gas-phase dissociative electron attachment e⁻ + ScCp2H → ScCp2 + H⁻
functional: r2SCAN-D4//ωB97X-D3(BJ)
remark: not checked against measurements
thermochemical threshold at 0 K: 2.13 eV

dissociative ionization of gaseous Pt(CO)3(NH3) by electron impact to give Pt(CO)2(NH3) + CO⁺ + 2 e⁻
functional: CCSD(T)//ωB97X-D3(BJ)
remark: not checked against measurements
thermochemical threshold at 0 K: 14.60 eV

gas-phase ion-pair formation e⁻ + Fe(CO)3(py) → Fe(CO)2(py)⁻ + CO⁺ + e⁻, py: pyridine
functional: B2GP-PLYP-D3(BJ)//ωB97X-D3(BJ)
remark: not checked against measurements; spin-contaminated; a ground state's spin is unsure
thermochemical threshold at 0 K: 15.07 eV

gas-phase dissociative electron attachment e⁻ + TiH(vinyl)3 → Ti(vinyl)3 + H⁻
functional: PBE0-D3(BJ)//ωB97X-D3(BJ)
remark: not checked against measurements
thermochemical threshold at 0 K: 1.80 eV

the gas-phase dissociative ionization e⁻ + La(NH2)(NEtMe)2 → La(NH2)(NEtMe)⁺ + NEtMe + 2 e⁻
functional: B2GP-PLYP-D3(BJ)//ωB97X-D3(BJ)
remark: not checked against measurements
thermochemical threshold at 0 K: 8.16 eV

the gas-phase dissociative electron attachment e⁻ + V(OH)(OEt)3 → V(OEt)3 + OH⁻
functional: PBE0-D3(BJ)//ωB97X-D3(BJ)
remark: not checked against measurements
thermochemical threshold at 0 K: 2.29 eV

gas-phase dissociative ionization e⁻ + Zr(NHtBu)(OMe)3 → Zr(OMe)3⁺ + NHtBu + 2 e⁻
functional: PBE0-D3(BJ)//ωB97X-D3(BJ)
remark: not checked against measurements
thermochemical threshold at 0 K: 9.74 eV

electron-impact fragmentation of WF5(NiPr2) gas into the cation WF4(NiPr2)⁺ and the atomic anion F⁻
functional: r2SCAN-D4//ωB97X-D3(BJ)
remark: not checked against measurements
thermochemical threshold at 0 K: 8.48 eV

gas-phase ion-pair formation e⁻ + MnCp(CO)2(NCMe) → MnCp(CO)2⁻ + MeCN⁺ + e⁻, NCMe: acetonitrile
functional: B2GP-PLYP-D3(BJ)//ωB97X-D3(BJ)
remark: not checked against measurements; the double hybrid and the other functionals disagree; spin-contaminated
thermochemical threshold at 0 K: 13.14 eV

gas-phase dissociative electron attachment e⁻ + ZnMe(SiMe3) → ZnMe⁻ + SiMe3
functional: CCSD(T)//ωB97X-D3(BJ)
remark: not checked against measurements
thermochemical threshold at 0 K: 2.16 eV

dissociative ionization of gaseous Pt(CO)3(PH3) by electron impact to give Pt(CO)3 + PH3⁺ + 2 e⁻
functional: CCSD(T)//ωB97X-D3(BJ)
remark: not checked against measurements
thermochemical threshold at 0 K: 10.48 eV

gas-phase dissociative electron attachment e⁻ + RuH(hfac)(CO)2 → RuH(CO)2 + hfac⁻, hfac: hexafluoroacetylacetonato
functional: PBE0-D3(BJ)//ωB97X-D3(BJ)
remark: not checked against measurements
thermochemical threshold at 0 K: 0.74 eV

the gas-phase dissociative ionization e⁻ + AsMe2(OtBu) → AsMe2⁺ + OtBu + 2 e⁻
functional: ωB97M-V//ωB97X-D3(BJ)
remark: not checked against measurements
thermochemical threshold at 0 K: 10.88 eV

gas-phase ion-pair formation e⁻ + PMe2(NiPr2) → PMe2⁻ + NiPr2⁺ (rearranged) + e⁻
functional: r2SCAN-D4//ωB97X-D3(BJ)
remark: not checked against measurements
thermochemical threshold at 0 K: 6.85 eV

gas-phase electron-impact dissociative ionization Mn(CF3)(CO)4 + e⁻ → Mn(CF3)(CO)3⁺ (rearranged) + CO + 2e⁻
functional: PBE0-D3(BJ)//ωB97X-D3(BJ)
remark: not checked against measurements; a ground state's spin is unsure
thermochemical threshold at 0 K: 9.11 eV

gas-phase dissociative ionization e⁻ + YCl3(py) → YCl2(py)⁺ (rearranged) + Cl + 2 e⁻, py: pyridine
functional: r2SCAN-D4//ωB97X-D3(BJ)
remark: not checked against measurements
thermochemical threshold at 0 K: 10.83 eV

the gas-phase dissociative ionization e⁻ + Zr(NMe2)4 → Zr(NMe2)3 + NMe2⁺ (rearranged) + 2 e⁻
functional: PBE0-D3(BJ)//ωB97X-D3(BJ)
remark: not checked against measurements
thermochemical threshold at 0 K: 9.52 eV

gas-phase dissociative electron attachment e⁻ + MgCp(NEt2) → Mg(NEt2)⁻ + Cp
functional: PBE0-D3(BJ)//ωB97X-D3(BJ)
remark: not checked against measurements
thermochemical threshold at 0 K: 2.50 eV

the gas-phase dissociative ionization e⁻ + Mg(OH)(Me-amd) → Mg(Me-amd)⁺ + OH + 2 e⁻, Me-amd: N,N'-dimethylacetamidinato
functional: B2GP-PLYP-D3(BJ)//ωB97X-D3(BJ)
remark: not checked against measurements
thermochemical threshold at 0 K: 10.67 eV

the gas-phase ion-pair formation e⁻ + SeH(NEt2) → SeH⁻ + NEt2⁺ (rearranged) + e⁻
functional: PBE0-D3(BJ)//ωB97X-D3(BJ)
remark: not checked against measurements
thermochemical threshold at 0 K: 5.01 eV

gas-phase dissociative ionization e⁻ + YH(OiPr)2 → YH(OiPr) + OiPr⁺ (rearranged) + 2 e⁻
functional: ωB97M-V//ωB97X-D3(BJ)
remark: not checked against measurements
thermochemical threshold at 0 K: 10.60 eV

the gas-phase dissociative electron attachment e⁻ + Co(acac)(C2H4) → Co(C2H4) + acac⁻, acac: acetylacetonato
functional: PBE0-D3(BJ)//ωB97X-D3(BJ)
remark: not checked against measurements; a ground state's spin is unsure
thermochemical threshold at 0 K: 1.98 eV

e + Mo(C2H4)(CO)3 → CO + Mo(C2H4)(CO)2+ + 2e (dissociative ionization, gas phase)
functional: CCSD(T)//ωB97X-D3(BJ)
remark: not checked against measurements; a ground state's spin is unsure
thermochemical threshold at 0 K: 9.12 eV

gas-phase dissociative electron attachment e⁻ + NbF4(OtBu) → NbF4 + OtBu⁻
functional: ωB97M-V//ωB97X-D3(BJ)
remark: not checked against measurements
thermochemical threshold at 0 K: 2.25 eV